First-principles data

r2SCAN run on ordered Sn0.5Si0.5O2 (space group I-4, no. 82), +4.5% isotropic strain within the (001) plane finished: total energy per atom referenced to zero strain = 5.124 meV/atom, half-trace of the in-plane stress tensor (compression negative) = 1.255 GPa
r2SCAN+rVV10 run on Y2Zn2Te (space group P-6m2, no. 187) finished: mean density of states in a window of roughly ±0.2 eV centred on E_F = 0.552 states/eV per atom
r2SCAN run on GeSi2 (space group I-4m2, no. 119), -1% isotropic strain within the (001) plane finished: lowest zone-centre optic mode frequency (negative when imaginary) = 108.0 1/cm, orientation-averaged phonon thermal conductivity at 300 K = 80.71 W/m-K, in-plane (⊥ c) lattice thermal conductivity at 300 K = 86.97 W/m-K, orientation-averaged phonon thermal conductivity at 300 K for isotopically pure material = 92.58 W/m-K
LDA (VWN) run on chalcopyrite In0.5Ga0.5P (space group I-42d, no. 122) (remark: doubtful: it includes the strain energy of another functional's geometry) finished: ΔE relative to P-4m2 = -16.76 meV/atom
HSE06 run on Ag2ZnSiS2Se2 (space group C2, no. 5) finished: highest phonon frequency at q = 0 for the cell used in the calculation = 499.9 1/cm
r2SCAN run on Ga7P3As3Sb (space group R3m, no. 160), uniaxially strained by +1.2% along [0001] (remark: without LO-TO splitting) finished: ω_max(Γ) = 369 1/cm
MACE-MPA-0 (machine-learned potential) run on HfGeN2O (space group I4mm) finished: lowest zone-centre optic mode frequency (negative when imaginary) = 130.5 1/cm
MACE-MPA-0 (machine-learned potential) run on Cs2NiPdCoS4 (space group C2/m, no. 12) (remark: doubtful: it relaxed to a cell whose proportions differ from the given one's by over 8%) finished: volume = 27.4 A^3/atom
MACE-MPA-0 (machine-learned potential) run on BaNbP2O8 (space group C2/m, no. 12) finished: formation enthalpy = -2.72 eV/atom
r2SCAN run on Cu2GeS2Se (space group Imm2, no. 44) finished: mean density of states in a window of roughly ±0.2 eV centred on E_F = 0.038 states/eV per atom
PBEsol run on ordered In0.5Al0.25Ga0.25S (space group Cm, no. 8) finished: calculated E_g^dir = 1.313 eV
PBEsol+DMFT run on ZrTaNb2N4 (space group P4mm, no. 99) (remark: doubtful: differences from other cells or methods may come from unequal k-meshes, smearings or other settings) finished: QP mass enhancement = 1.074